* ordered Mg₀.₅Zn₀.₂₅Hg₀.₂₅S₀.₂₅Te₀.₇₅ [#25], +0.5% biaxial strain parallel to (001): MACE-MPA-0 (machine-learned potential) strain energy 0.201 meV atom⁻¹, mean in-plane normal stress in the tension-positive convention 0.205 GPa
* Ba3MgNb2O9 [P-3m1]: r²SCAN (remark: doubtful) direction-averaged hole mass m_h (harmonic mean) 1.297 m_e